First-principles data

barium yttrium bismuth oxide Ba2YBiO6 in C2/m
functional: r2SCAN
gap slope with pressure: 57.4 meV/GPa
calculated gap slope with log volume: -7.27 eV
calculated least direct gap slope with log volume: -7.41 eV
hydrostatic bulk modulus: 127 GPa

barium manganese sulfide BaMnS2 in P4/nmm
functional: r2SCAN+rVV10
gap slope with pressure: -65.5 meV/GPa
calculated gap slope with log volume: 3.50 eV
calculated least direct gap slope with log volume: 3.50 eV
log moment slope with log volume: 0.21
hydrostatic bulk modulus: 53.3 GPa

Ti2PS10 in P2_12_12
functional: r2SCAN+rVV10
gap slope with pressure: -3.3 meV/GPa
calculated gap slope with log volume: 0.04 eV
calculated least direct gap slope with log volume: 0.26 eV
hydrostatic bulk modulus: 13.4 GPa

Cu2MgSnS4 in I-42m
functional: r2SCAN
gap slope with pressure: 45.6 meV/GPa
calculated gap slope with log volume: -3.26 eV
calculated least direct gap slope with log volume: -3.26 eV
hydrostatic bulk modulus: 71.4 GPa